First-principles data

Crystal & Case & Functional & Remark & Static κ along the a axis & Static permittivity in the b direction & c-axis static dielectric constant \\
\hline
RP Ca$_{5}$Hf$_{4}$O$_{13}$ & Cmc2_1 (No. 36) without stress, ideal Ruddlesden-Popper axes a ≤ b, one domain, 0 K, cell clamped & DFT (LDA) & not checked against measurements & 22.6 & 22.6 & 24.8 \\